First-principles data

## Si: silicon with 2 N and 1 H added, in charge state +1, structure 4fda42
PBEsol results
E − E_initial: 0.86 eV